Simulation summary

Formula  Symmetry  Case  Theory  Result
In3Al2N3As2  Cm  neutral In vacancy (site 1 of 3), 30-atom cell, from the pure elements  PBEsol  formation energy 1.58 eV
GaPt2YSi  P4/nmm  (100)-oriented surface, film 6.2 angstroms in thickness  r2SCAN  work function 4.16 eV
Ta3Mo8  C2/m  -  PET-MAD-S 1.6 (machine-learned potential)  lowest optical phonon at the zone centre (negative if imaginary) 113.1 cm⁻¹
Cd2Zn2Se3Te  C2  Bi substituting for Te, 1 in 4  r2SCAN  substitution energy 2.26 eV